Cd2(SO4)(OH)2 (C2/c): calculated and measured properties

Density. In the lab it is 4.56 g/cm³ (β). Calculations give 4.52 g/cm³ with r2SCAN meta-GGA and 4.46 g/cm³ with HSE06 hybrid DFT.